Simulation summary

According to r2SCAN+SOC, a tellurium substitutional on antimony (site 2 of 2) in rhombohedral ordered GaAs₀.₅Sb₀.₅ in R3m (sublattice concentration 1/8) (remark: doubtful) has an average DOS within approximately ±0.4 eV of the Fermi level of 0.107 states/eV per atom.
According to PBE0@PBE, a nanosheet of orthorhombic O₄Sn₃Zn in Pmm2 (2L) has a theoretical minimum direct band gap of 2.962 eV.
At the PBE level, a rock-salt indium nitride(001) slab in Fm3̄m (11.6 Å thick film) (remark: doubtful) shows a WF of 4.23 eV.
According to SevenNet-0 (machine-learned potential), cubic AgLiS in F4̄3m has a V/N of 18.5 A^3/atom.
At the r2SCAN level, the (100) surface of ThOs2Si2 in I4/mmm (8.4 Å film) shows a WF of 4.32 eV.
At the PBE+D3(BJ) level, trigonal ordered AlSe₀.₂₅S₀.₇₅ in P3m1 shows a length of lattice vector a of 3.595 Å and a lattice parameter c of 15.92 Å.
According to PBEsol, Ni substituting for Ir in IrCo2 in P-3m1 (under -0.8% of biaxial strain in the (0001) plane, 12.5% Ni) has an average DOS within approximately ±0.4 eV of the Fermi level of 1.081 states/eV per atom, a spin polarization ratio near the Fermi energy of -22.50 %, a net spin magnetic moment per cell of 26.87 μ_B and a maximum spin magnetic moment on a single atom of 1.674 μ_B.
At the PBEsol level, a bismuth substitutional on tellurium (site 3 of 4) in trigonal Cd₃SeTe₂ in P3m1 (sublattice concentration 1/12) shows a length of lattice vector a of 4.485 Å, a lattice parameter c of 22.23 Å, a mean distance between the dopant and its 4 nearest neighbours of 2.824 Å and a relative change in volume per atom of 0.290 %.
At the PBEsol level, the neutral hydrogen interstitial in trigonal CHfNZr in P3m1 (relative to the pure elements, supercell of 36 atoms) shows an E_f of 0.46 eV.
At the PBE level, a cubic NbNiSi(110) slab in F4̄3m (7.9 Å thick film) shows a WF of 4.74 eV.
According to r2SCAN, a ferroelectric sodium nitrite(110) slab (5.9 Å thick film) has a valence band maximum below the vacuum level of 6.08 eV.
According to LDA, rhombohedral cesium hexafluoroarsenate in R3̄ has an effective mass of electrons of 0.86 m_e.
According to MACE-MPA-0 (machine-learned potential), cubic Al₄CdCuO₈ in F4̄3m has a Hill-averaged shear modulus GH of 67.61 GPa, a modulus of elasticity (Hill average) of 178.8 GPa, a maximum phonon frequency at Γ (simulation cell) of 767.2 cm⁻¹, an energy of mixing ΔE_mix (reference states: CuAl₂O₄ and CdAl₂O₄, both in space group Fd3̄m) of 4.915 meV per atom, a VRH Poisson's ratio of 0.322 and a polycrystalline longitudinal sound velocity of 7.387 km s⁻¹.
At the LDA level, a monoclinic GeN₄Si₂(010) slab in P2₁/m (4.4 Å thick film) shows an EA of 5.66 eV.
According to PBEsol+D3, a boron substitutional on silicon in rutile-type silica (sublattice concentration 1/8) (remark: doubtful: it includes the strain energy of another functional's geometry) has a ΔE_sub of 5.02 eV.
According to EAM (force field), TaW2Mo2 in I4/mmm has a wavenumber of the lowest-lying optical phonon at the Brillouin zone centre (negative if imaginary) of 106.6 cm⁻¹.
At the PBEsol level, an orthorhombic CSi₂(110) slab in Imma (7.6 Å thick film) shows an average DOS within approximately ±0.2 eV of the Fermi level of 0.202 states/eV per atom.
According to WC, monoclinic Al₆NiPt₃Ru₂ in Cm (remark: doubtful: it includes the strain energy of another functional's geometry) has a formation enthalpy of -0.85 eV per atom.
At the r2SCAN level, an orthorhombic Si₄TaTi(110) slab in F222 (8.3 Å thick film) shows a WF of 4.19 eV.
At the SevenNet-0 (machine-learned potential) level, hexagonal AlCu₂InO₄ in P6̄m2 shows a bulk modulus B0 of 137 GPa.
At the r2SCAN level, tetragonal AuPt in P4/mmm (remark: doubtful) shows a ΔE_mix vs. Fm3̄m Pt and Fm3̄m Au of 72.05 meV per atom.
At the LDA level, a nanosheet of rhombohedral BiSbSe₃ in R3m (2L) shows an EA of 5.21 eV.
At the r2SCAN level, a neutral niobium monovacancy in tetragonal niobium phosphide in I4₁md (36-atom supercell, P-rich conditions) (remark: doubtful: it includes the strain energy of another functional's geometry) shows an E_f of 2.44 eV.
At the SevenNet-l3i5+D3(BJ) (machine-learned potential) level, rhombohedral GeMg₄O₁₂SiTi₂ in R3 shows a bulk modulus B0 of 181 GPa.